Simulation summary

Within HSE06, half-Heusler LuPtSb is found to have a theoretical E_gap of 0.5 eV.
BaLu₂O₅Zn in I4/mcm, #140 was studied in r²SCAN, where its mass per unit volume equals 8.95 g cm⁻³, its energy relative to the most stable decomposition products equals 55 meV atom⁻¹ and its cohesive energy (E_coh) equals 6.03 eV per atom.